Simulation summary

With optB88-vdW, we obtain for inverse Heusler Fe2CoSi an average DOS within approximately ±0.2 eV of the Fermi level of 0.394 states/eV per atom, an average Fermi velocity of 4.181 10⁵ m/s, a degree of spin polarisation around E_F of 51.42 % and a maximum local spin moment of 2.568 μB.

Calculations on Pb2HfZr5O14 (space group Pm) with r2SCAN50 (remark: doubtful: it includes the strain energy of another functional's geometry) yield an E_mix (ref. PbZr3O7 and PbHf3O7, both P21/m) of 0.816 meV per atom.

With LDA, we obtain for FePtPd2Ni4 (space group Pmmm) an average DOS within approximately ±0.4 eV of the Fermi level of 1.257 states/eV per atom, a degree of spin polarisation around E_F of -39.64 % and a maximum local spin moment of 2.973 μB.

Calculations on Mg2Sn2GeO8 (space group C2) with r2SCAN yield an effective mass of electrons of 0.32 m_e.

With LDA, we obtain for W incorporated on the Mo sublattice (WMo) in TiMoNi2Al4 (space group Pmm2) (1 out of 4) an average DOS within approximately ±0.4 eV of the Fermi level of 0.676 states/eV per atom.

Calculations on the Rh4NiZn(0 1 0) surface (space group C2/m) (thickness t = 15.7 Å) with LDA yield a work function Φ of 4.5 eV.

Calculations on a neutral Sn-on-Mg antisite (next to 1 Ga, 10 Mg and 1 Sn) in Mg14GaSn (space group P-6m2) (32-atom cell) with PBEsol yield an average DOS within approximately ±0.4 eV of the Fermi level of 0.415 states/eV per atom.

In the lab, undoped InP (zinc blende, F-43m) shows a band gap of 1.34 eV (300 K). With r2SCAN, we obtain for Li incorporated on the In sublattice (LiIn) in cubic InP (space group F-43m) (1 out of 16) a calculated largest gap near E_F of 1.205 eV and a calculated energy gap between occupied and unoccupied states of 0.000 eV.

With PBEsol+SOC, we obtain for W incorporated on the Si sublattice (WSi) in zircon (ZrSiO4) (1 out of 6) a net magnetic moment of the simulation cell (spin only) of 1.984 μB, a maximum local spin moment of 1.229 μB and a magnitude of the largest atomic orbital magnetic moment of 0.494 μB.

With HSE06, we obtain for Hf incorporated on the Y sublattice (HfY) in Mg2YAg (space group Cmcm) (1 out of 8) a substitutional energy of 1.6 eV.

With r2SCAN+SOC, we obtain for the (010) surface of AgCu2AuSn2 (space group Cmcm) (12.6 Å film) a calculated energy band gap of 0.0 eV.

With r2SCAN, we obtain for the Sr3RuC4(0 1 0) surface (space group C2/m) (thickness t = 5.6 Å) a work function Φ of 3.4 eV.

With MACE-MPA-0 (machine-learned potential), we obtain for In5Ge (space group Cmmm) a Hill-averaged shear modulus G_H of 3.28 GPa, a Young's modulus (Voigt–Reuss–Hill average) of 9.54 GPa, a Poisson's ratio (Voigt–Reuss–Hill average) of 0.455, a longitudinal sound velocity v_l (polycrystalline) of 2.405 km/s, a v_t (polycrystal) of 0.690 km/s and a Θ_D (elastic) of 79.07 K.

Calculations on the ilmenite-type NiTiO3(11-20) surface (thickness t = 5.0 Å) with HSE06 (remark: not the ground state) yield an electron affinity (EA) of 4.0 eV.

With LAK, we obtain for a neutral Al vacancy (site 3 of 3) in AgAl6 (space group I4/mmm) (35-atom cell) an average DOS within approximately ±0.4 eV of the Fermi level of 0.319 states/eV per atom.

With HSE06, we obtain for the LuCuO2(11-20) surface (space group R-3m) (thickness t = 5.1 Å) an E_surf of 1.2 J m-2.